Computed values

film of CoAl on c-BN (110); r²SCAN with HSE06 band edges (remark: this method failed its lab check); Schottky barrier height for electrons: 2.71 eV; Schottky barrier height for holes: 3.07 eV
Pb on O-terminated diamond(111); r2SCAN; interfacial energy per unit area (γ$_{int}$): -1.72 J m⁻²
cubic PrMg$_{2}$ (111) with a hexagonal BaAg$_{5}$ (11$\bar{2}$1) overlayer; r²SCAN+rVV10; W$_{sep}$: 1.63 J m⁻²; smallest cross-interface atomic separation: 2.73 angstrom; contact potential difference: 0.10 eV
SiC (111)B [F$\bar{4}$3m] with a rhombohedral NaRhO$_{2}$ (0001) overlayer; r²SCAN+rVV10; W$_{sep}$: 1.93 J m⁻²; smallest cross-interface atomic separation: 1.71 angstrom; interface dipole Δ: -3.83 eV
rhombohedral RbNdSe$_{2}$ (10$\bar{1}$4) with a hexagonal TaSi$_{2}$ (10$\bar{1}$0) overlayer; r²SCAN+rVV10 (remark: this method failed a lab check: work of separation); W$_{sep}$: 1.31 J m⁻²
cubic CeO$_{2}$ (111) with a hexagonal Pr (0001) overlayer; r²SCAN+rVV10 (remark: this method failed a lab check: work of separation); W$_{sep}$: 2.76 J m⁻²
Al$_{0.4375}$In$_{0.5625}$P/GaP$_{0.5}$As$_{0.5}$ interface, coherently strained to (110)-oriented GaAs; HSE06 + SOC; VBO (Al0.4375In0.5625P relative to GaP0.5As0.5): -0.494 eV; calculated E$_{g}$(GaP0.5As0.5): 1.639 eV
2L-HgCdAsBr; r²SCAN+rVV10; work of separation W$_{sep}$: 0.362 J m⁻²; shear stiffness per unit area: 9.8 GPa/nm; gap between the layers' outermost nuclei: 0.217 angstrom